Simulation summary

formula; symmetry; method; remark; result
monoclinic Sn3AlInN4; Pc; r2SCAN+rVV10; -; density ρ 6.52 g/cm^3
cubic SnBa2; Fm-3m; DFT-r2SCAN; -; heat of formation -0.7 eV per atom
Sr4HfSiO8; Cmmm; DFT-r2SCAN; -; heat of formation -3.3 eV per atom
orthorhombic Al8Fe3Mn; C222; DFT-r2SCAN; -; volume per atom 13 Å³/atom
monoclinic SnCoY2O6; P21/c; HSE06+D3; -; theoretical E_g 3.6 eV
triclinic Co2LaAs3; P-1; r2SCAN+rVV10; -; "density ρ 7.17 g/cm^3; formation energy ΔE_cp relative to the most competing phases 75 meV/atom; cohesive energy 4.59 eV per atom; total DOS at the Fermi energy 0.26 per eV per atom"
cubic Pt2Se; Pm-3n; r2SCAN+rVV10; -; heat of formation 0.1 eV per atom
orthorhombic MoW; Cmmm; DFT-r2SCAN; -; "density ρ 14.72 g/cm^3; formation energy ΔE_cp relative to the most competing phases 7 meV/atom; cohesive energy 6.80 eV per atom; total DOS at the Fermi energy 0.46 per eV per atom"
Co13Ir4B2; Cmmm; DFT-r2SCAN; -; net magnetic moment μ 1.4 μB per atom
Mg3TeO6; R-3; diffusion Monte Carlo on cohesion (with LDA's fixed nodes); -; diffusion Monte Carlo cohesive energy 4.59 eV per atom
tetragonal ZnFe(101); P4/mmm; DFT-r2SCAN; -; surface energy σ 1.7 J/m^2
triclinic Pd5CoSi2(11-1); P-1; DFT-r2SCAN; -; electron work function 4.6 eV
trigonal GaAuPd2O5; P-3m1; DFT-r2SCAN; the magnetic order is undecided; "largest atom-resolved magnetic moment 0.26 μB; saturation magnetization 0.00 T; absolute spin polarisation at the Fermi level 1 %; min(E_non-FM) − E_FM 0.0 meV per magnetic atom"
tetragonal NiMo5P2; P-4; r2SCAN+rVV10; -; heat of formation -0.4 eV per atom
rhombohedral Ni3Sc3Y2; R3m; DFT-r2SCAN; -; theoretical E_g 0.0 eV
monoclinic MoNb2Te4; P21/m; r2SCAN+rVV10; -; "density ρ 7.26 g/cm^3; cohesive energy 4.54 eV per atom; total DOS at the Fermi energy 0.409 per eV per atom"